crystal, symmetry, theory, remark, formation energy referenced to the P6̄2m phases of Pt₂Si and Pt₂Ge [meV/atom]
Pt6SiGe2, P-6, LDA, doubtful: it includes the strain energy of another functional's geometry, 3.273